Calculations on Cs3Au3Sb2 [R-3m] with r2SCAN+rVV10 yield a ρ of 7.13 g/cm³, a formation energy with respect to competing phases of -38 meV per atom and an atomization energy per atom of 2.97 eV atom⁻¹.